When the (110) surface of Sc2AgGa [P4/mmm] (7.0 Å film) is calculated with DFT-PBEsol, the density of electronic states g(E) within roughly 0.2 eV on either side of the Fermi level is 1.063 states/eV per atom.
When the (1 1 0) tetragonal Al2Co2Cu surface [I4/mmm] (4.0 Å thick) is calculated with vdW-DF2, the density of electronic states g(E) within roughly 0.2 eV on either side of the Fermi level is 0.711 states/eV per atom, the spin polarization near EF is -41.74 % and the maximum atom-resolved spin moment is 1.181 μB.
We ran r2SCAN+SOC on the (110) surface of Y3Cu [P4/mmm] (12.2 Å film) and found that its density of electronic states g(E) within roughly 0.2 eV on either side of the Fermi level is 1.527 states/eV per atom.
When a (001) slab of In2LaPd (roughly 11 Å in thickness, outermost In sites occupied by Cd) is calculated with HISS (remark: doubtful), the density of electronic states g(E) within roughly 0.2 eV on either side of the Fermi level is 0.547 states/eV per atom.
When orthorhombic MoTa2Ti [Immm] is calculated with r2SCAN+SOC, the density of electronic states g(E) within roughly 0.2 eV on either side of the Fermi level is 1.064 states/eV per atom and the average Fermi velocity is 3.817 10⁵ m/s.
We ran DFT-PBEsol on the (1 0 1) tetragonal GaNi2Ti2 surface [P4/mbm] (9.6 Å thick) and found that its density of electronic states g(E) within roughly 0.2 eV on either side of the Fermi level is 0.786 states/eV per atom.
When the (1 1 0) tetragonal Al4Ni3Ru2Ti surface [P4mm] (6.3 Å thick) is calculated with DFT-PBEsol, the density of electronic states g(E) within roughly 0.2 eV on either side of the Fermi level is 0.553 states/eV per atom.
When a (100) slab of Ga2VZn (roughly 9 Å in thickness, outermost V sites occupied by Ti) is calculated with DFT-HSE06, the density of electronic states g(E) within roughly 0.2 eV on either side of the Fermi level is 0.373 states/eV per atom and the spin polarization near EF is -46.31 %.
When the (10-10) trigonal Cu2Pt surface [P-3m1] (9.2 Å thick) is calculated with DFT-PBEsol, the density of electronic states g(E) within roughly 0.2 eV on either side of the Fermi level is 0.533 states/eV per atom.
We ran DFT-r2SCAN on the (1 0 0) tetragonal Ag7Al surface [I4/mmm] (4.0 Å thick) and found that its density of electronic states g(E) within roughly 0.2 eV on either side of the Fermi level is 0.319 states/eV per atom.
We ran DFT-r2SCAN on the (100) surface of IrPdZnSn [I-4m2] (8.3 Å film) (remark: doubtful) and found that its density of electronic states g(E) within roughly 0.2 eV on either side of the Fermi level is 0.442 states/eV per atom.
We ran DFT-r2SCAN on the (1 1 0) tetragonal Al3FeRh2 surface [P4/mmm] (8.3 Å thick) and found that its density of electronic states g(E) within roughly 0.2 eV on either side of the Fermi level is 0.541 states/eV per atom, its spin polarization near EF is -30.49 % and its maximum atom-resolved spin moment is 2.468 μB.
We ran MVS on a (010) slab of Al4CoTi (film thickness ~10 Å, plane indexed on the ordered lattice, Pt replacing the outermost Al atoms) and found that its density of electronic states g(E) within roughly 0.2 eV on either side of the Fermi level is 0.675 states/eV per atom.
We ran DFT-PBEsol on the (3 1 1) L12 Ni3Pt surface [Pm-3m] (6.5 Å thick) and found that its density of electronic states g(E) within roughly 0.2 eV on either side of the Fermi level is 1.605 states/eV per atom, its spin polarization near EF is -69.37 % and its maximum atom-resolved spin moment is 0.828 μB.
We ran HISS on orthorhombic CoGe4La2Pt [Amm2] and found that its density of electronic states g(E) within roughly 0.2 eV on either side of the Fermi level is 0.350 states/eV per atom.
When the (10-11) surface of Ta6V7 [R-3m] (12.8 Å film) is calculated with r2SCAN+SOC, the density of electronic states g(E) within roughly 0.2 eV on either side of the Fermi level is 1.049 states/eV per atom.
When the (11-20) hexagonal Ir3Ni surface [P-6m2] (6.7 Å thick) is calculated with BLYP, the density of electronic states g(E) within roughly 0.2 eV on either side of the Fermi level is 1.612 states/eV per atom.
When the (1 0 1) tetragonal Cu4PdY5 surface [P4/mmm] (10.1 Å thick) is calculated with DFT-HSE06, the density of electronic states g(E) within roughly 0.2 eV on either side of the Fermi level is 0.524 states/eV per atom.
We ran DFT-r2SCAN on the (1 0 1) tetragonal Al4Ir5Mo surface [P4/mmm] (5.7 Å thick) and found that its density of electronic states g(E) within roughly 0.2 eV on either side of the Fermi level is 0.487 states/eV per atom.
We ran HISS on the (100) surface of BaZn2InSn [P4/nmm] (7.0 Å film) and found that its density of electronic states g(E) within roughly 0.2 eV on either side of the Fermi level is 0.371 states/eV per atom.
When the (0001) rhombohedral AuBi2Pd3Sb6 surface [R-3] (3.7 Å thick) is calculated with r2SCAN+SOC, the density of electronic states g(E) within roughly 0.2 eV on either side of the Fermi level is 0.398 states/eV per atom.
When the (11-20) rhombohedral AlSr surface [R-3m] (8.9 Å thick) is calculated with DFT-PBEsol, the density of electronic states g(E) within roughly 0.2 eV on either side of the Fermi level is 1.081 states/eV per atom.
When UAl3 [Pm-3m] is calculated with DFT-PBEsol (remark: not the ground state), the density of electronic states g(E) within roughly 0.2 eV on either side of the Fermi level is 1.435 states/eV per atom, the spin polarization near EF is 47.58 % and the maximum atom-resolved spin moment is 1.754 μB.
When a (110) slab of PtSi (platinum silicide) (roughly 8 Å in thickness, outermost Si sites occupied by Al) is calculated with DFT-HSE06, the density of electronic states g(E) within roughly 0.2 eV on either side of the Fermi level is 0.302 states/eV per atom.